First-principles data

- diffusion of the O self-interstitial along the (-101) twin boundary in monoclinic HfO2, charge state of the defect: -2: PBEsol (remark: the same calculation in r2SCAN missed its lab check; no finite-size charge correction) E_m along [1̄01̄] 1.09 eV
- IrO₂ (P4₂/mnm, No. 136), interstitial magnesium diffusion: r2SCAN (remark: not checked against measurements; a structure wasn't relaxed in its final electronic state; too small to resolve in some methods) E_m along [001] 0.04 eV, migration energy for three-dimensional diffusion 2.25 eV
- Al₃Ti (I4/mmm, No. 139), rhenium diffusion via vacancies, Re substituting for Al together with an Al vacancy as the initial state, whose lowest-energy solute-vacancy complex places Re on an Ti site: RPBE on r2SCAN geometries (remark: not checked against measurements; activation energies built on it missed their lab check) migration energy in the (001) plane 1.55 eV, upper limit on the migration energy for diffusion in all three dimensions 2.00 eV, maximum saddle-point energy of the dopant-moving jumps, with the lowest dopant–vacancy pair as zero 1.55 eV
- Re (P6₃/mmc, No. 194), indium diffusion via vacancies, replacing rhenium, with a rhenium-site vacancy as its partner: RPBE on r2SCAN geometries (remark: not checked against measurements) migration energy in the (001) plane 1.80 eV, upper limit on the migration energy for diffusion in all three dimensions 1.88 eV, maximum saddle-point energy of the dopant-moving jumps, with the lowest dopant–vacancy pair as zero 0.96 eV, solute–vacancy binding energy (positive = attractive) 0.47 eV
- Al (Fm3̄m, No. 225), lanthanum diffusion via vacancies, replacing aluminum, with an aluminum-site vacancy as its partner: PBEsol on r2SCAN geometries (remark: not checked against measurements) migration energy for three-dimensional diffusion 0.65 eV, maximum saddle-point energy of the dopant-moving jumps, with the lowest dopant–vacancy pair as zero 0.04 eV, solute–vacancy binding energy (positive = attractive) 0.60 eV
- cubic O₃Y₂, interstitial helium diffusion, path: the lowest for long-range travel, charge 0: HSE06 (remark: not checked against measurements) migration barrier 0.83 eV, migration volume (positive if pressure raises the barrier) 2.1 Å³, biaxial strain sensitivity of the activation energy for migration, (001) plane, tension positive, signed minimum over orientations -30 meV/%, highest slope of migration energy vs. tensile biaxial strain in the (001) plane among hop orientations -5 meV/%, minimum strain derivative of the migration barrier over orientations, uniaxial stress along [110] (tensile strain positive) -32 meV/%, max. dE_m/dε over orientations (uniaxial stress ∥ [110], tensile ε > 0) 8 meV/%
- NbSi₂ (P6₂22, No. 180), antimony diffusion via vacancies, replacing silicon, with a silicon-site vacancy as its partner: optB86b-vdW on r2SCAN geometries (remark: not checked against measurements; activation energies built on it missed their lab check) migration energy for three-dimensional diffusion 1.10 eV, maximum saddle-point energy of the dopant-moving jumps, with the lowest dopant–vacancy pair as zero 0.80 eV
- MoN (Pnma, No. 62), interstitial iridium diffusion, b < c < a: optB86b-vdW on r2SCAN geometries (remark: not checked against measurements; the perfect host can distort, which makes this less sure) E_m along [010] 2.22 eV, migration energy in the (100) plane 2.51 eV, migration energy for three-dimensional diffusion 2.93 eV, solution energy at the highest saddle point, relative to bulk Ir 10.30 eV
- rutile GeO₂ (P4₂/mnm, No. 136), interstitial chromium diffusion, path: the lowest for long-range travel along one line, charge +3: PBEsol (remark: not checked against measurements) migration barrier 1.61 eV
- diffusion of the interstitial C in bulk B20 CoSi: r2SCAN (remark: this method missed its lab check) migration energy 0.61 eV
- RhSi (Pnma), Co migration by the interstitial mechanism, axes b < a < c: RPBE on r2SCAN geometries (remark: not checked against measurements) E_m along [010] 1.63 eV, migration energy in the (100) plane 2.33 eV, migration energy for three-dimensional diffusion 2.33 eV, solution energy at the highest saddle point, relative to bulk Co 3.20 eV
- in-plane migration of the substitutional P plus Ni-site vacancy pair along the Σ3 (111)[11̄0] symmetric tilt boundary of NiAl with the CsCl structure: RPBE (remark: not checked against measurements; a path might leave an antisite behind; a lower path may exist) E_m along [11̄0] 1.77 eV, E_m along [112̄] 1.77 eV, migration barrier along the easiest direction, referenced to bulk -0.04 eV, migration barrier in the easiest direction minus the bulk's, plus the segregation energy -1.39 eV
- migration of interstitial C along the Σ3 (112) symmetric tilt grain boundary about [11̄0] in CsCl-structured RhAl: RPBE (remark: not checked against measurements) E_m along [11̄0] 1.47 eV, E_m along [111̄] 1.51 eV, migration barrier along the easiest direction, referenced to bulk 0.99 eV, migration barrier in the easiest direction minus the bulk's, plus the segregation energy -0.82 eV
- NTa (P6̄2m, No. 189), interstitial iridium diffusion: optB86b-vdW on r2SCAN geometries (remark: not checked against measurements) E_m along [001] 2.87 eV, upper limit on the migration energy for diffusion in all three dimensions 3.73 eV
- CW₂ (P3̄1m, No. 162), interstitial cadmium diffusion: r2SCAN (remark: not checked against measurements) migration energy in the (001) plane 1.26 eV, migration energy for three-dimensional diffusion 2.97 eV, solution energy at the highest saddle point, relative to bulk Cd 8.51 eV
- diffusion of the pair of substitutional Sb and a vacancy on Si sites along the (011) twin boundary in C54 TiSi2, taking a as the shortest and c as the longest cell axis: PBEsol (remark: not checked against measurements) E_m along [100] 1.89 eV, E_m along [011̄] 1.76 eV, migration barrier along the easiest direction, referenced to bulk 0.75 eV, migration barrier in the easiest direction minus the bulk's, plus the segregation energy -0.31 eV
- rock-salt TaC (Fm-3m), B migration by the vacancy mechanism, path: the lowest for long-range travel, on C's site, paired with a vacancy of C: r2SCAN (remark: not checked against measurements) migration barrier 4.33 eV
- theta-Al₂O₃ (C2/m, No. 12), interstitial platinum diffusion, path: the lowest for long-range travel along one line, charge +2: PBEsol (remark: not checked against measurements) migration barrier 0.96 eV
- diffusion of the pair of substitutional Cu and a vacancy on Si sites along the (103)[010] symmetric tilt grain boundary in C11b WSi2: r2SCAN (remark: not checked against measurements) E_m along [010] 1.94 eV, E_m along [3̄01] 3.14 eV, migration barrier along the easiest direction, referenced to bulk 1.37 eV, migration barrier in the easiest direction minus the bulk's, plus the segregation energy -1.09 eV
- Ta2AlC (P63/mmc), Mg migration by the interstitial mechanism: RPBE on r2SCAN geometries (remark: not checked against measurements) migration energy in the (001) plane 0.48 eV, upper limit on the migration energy for diffusion in all three dimensions 8.38 eV, solution energy at the highest saddle point, relative to bulk Mg 3.42 eV
- N₂TaTi (I4₁/amd, No. 141), manganese diffusion via vacancies, ordered-alloy cell, substitutional defect at N as a complex with a N monovacancy: RPBE on r2SCAN geometries (remark: not checked against measurements; a lower path may be missing; activation energies built on it missed their lab check) migration energy for three-dimensional diffusion 1.77 eV, maximum saddle-point energy of the dopant-moving jumps, with the lowest dopant–vacancy pair as zero 0.96 eV
- Pd₂Si (P6̄2m, No. 189), bismuth diffusion via vacancies, replacing palladium, with a palladium-site vacancy as its partner: RPBE on r2SCAN geometries (remark: not checked against measurements; activation energies built on it missed their lab check) migration energy in the (001) plane 1.18 eV, upper limit on the migration energy for diffusion in all three dimensions 2.26 eV, maximum saddle-point energy of the dopant-moving jumps, with the lowest dopant–vacancy pair as zero 1.15 eV
- B₂Hf (P6/mmm, No. 191), rhenium diffusion via vacancies, replacing hafnium, with a hafnium-site vacancy as its partner: PBEsol on r2SCAN geometries (remark: not checked against measurements; activation energies built on it missed their lab check) migration energy in the (001) plane 6.35 eV, upper limit on the migration energy for diffusion in all three dimensions 9.25 eV, maximum saddle-point energy of the dopant-moving jumps, with the lowest dopant–vacancy pair as zero 6.35 eV
- NZr (Fm3̄m, No. 225), bismuth diffusion via vacancies, replacing zirconium, with a zirconium-site vacancy as its partner: RPBE on r2SCAN geometries (remark: not checked against measurements; activation energies built on it missed their lab check) migration energy for three-dimensional diffusion 3.95 eV, maximum saddle-point energy of the dopant-moving jumps, with the lowest dopant–vacancy pair as zero 1.92 eV
- NiSi (Pnma, No. 62), iridium diffusion via vacancies, Ni sublattice, paired with V_Ni, lattice parameters b < a < c: r2SCAN (remark: not checked against measurements; activation energies built on it missed their lab check) E_m along [100] 3.06 eV, upper limit on the migration energy for diffusion in all three dimensions 3.13 eV, maximum saddle-point energy of the dopant-moving jumps, with the lowest dopant–vacancy pair as zero 3.06 eV
- Al₃Ni₂ (P3̄m1, No. 164), tantalum diffusion via vacancies, replacing nickel, with a nickel-site vacancy as its partner: optB86b-vdW on r2SCAN geometries (remark: not checked against measurements; an upper bound; activation energies built on it missed their lab check) migration energy in the (001) plane 2.19 eV, maximum saddle-point energy of the dopant-moving jumps, with the lowest dopant–vacancy pair as zero 2.09 eV
- CHf (Fm3̄m, No. 225), zinc diffusion via vacancies, replacing hafnium, with a hafnium-site vacancy as its partner: r2SCAN (remark: not checked against measurements; activation energies built on it missed their lab check) migration energy for three-dimensional diffusion 5.23 eV, maximum saddle-point energy of the dopant-moving jumps, with the lowest dopant–vacancy pair as zero 2.45 eV
- B₂Ti (P6/mmm, No. 191), rhenium diffusion via vacancies, replacing titanium, with a titanium-site vacancy as its partner: r2SCAN (remark: not checked against measurements; activation energies built on it missed their lab check) migration energy in the (001) plane 7.00 eV, upper limit on the migration energy for diffusion in all three dimensions 9.09 eV, maximum saddle-point energy of the dopant-moving jumps, with the lowest dopant–vacancy pair as zero 7.00 eV
- CNTi₂ (I4₁/amd, No. 141), interstitial germanium diffusion, chemically ordered alloy: RPBE on r2SCAN geometries (remark: not checked against measurements) E_m along [100] 2.00 eV, migration energy in the (001) plane 2.86 eV, migration energy for three-dimensional diffusion 3.01 eV, solution energy at the highest saddle point, relative to bulk Ge 10.39 eV, E_int − E_min, with E_int for the true interstitial and E_min for the lowest-energy form, on a host site 1.29 eV, migration barrier for purely interstitial diffusion, without occupying a host lattice site 0.72 eV
- TaSi2 (P6222), Cd migration by the interstitial mechanism: r2SCAN (remark: not checked against measurements) E_m along [001] 1.28 eV, migration energy for three-dimensional diffusion 1.31 eV, solution energy at the highest saddle point, relative to bulk Cd 7.51 eV
- AlCTi₂ (P6₃/mmc, No. 194), interstitial germanium diffusion: r2SCAN (remark: not checked against measurements) migration energy in the (001) plane 0.12 eV, upper limit on the migration energy for diffusion in all three dimensions 7.62 eV, solution energy at the highest saddle point, relative to bulk Ge 0.40 eV
- ZrSi2 (Cmcm), Pt migration by the interstitial mechanism, axes c < a < b: RPBE on r2SCAN geometries (remark: not checked against measurements) migration energy in the (010) plane 2.42 eV, upper limit on the migration energy for diffusion in all three dimensions 4.79 eV, solution energy at the highest saddle point, relative to bulk Pt 1.94 eV